DFT results

| compound | system | theory | remark | harmonic isotope shift for ¹¹B → ¹⁰B at both B atoms of the defect [cm-1] | harmonic ¹⁴N → ¹⁵N isotope shift for an N atom 1.60 Å from the defect B atom [cm-1] |
|---|---|---|---|---|---|
| wurtzite gallium nitride | B_Ga–B_Ga complex, charge +1, C1 symmetry, local vibrational mode: the 13th highest of 13 found about its light atoms, mostly of atoms other than the defect's B and B, in a phonon gap | r2SCAN meta-GGA | its lab check passed, but had no case like this; further local modes may be missing | 1.4 | -6.7 |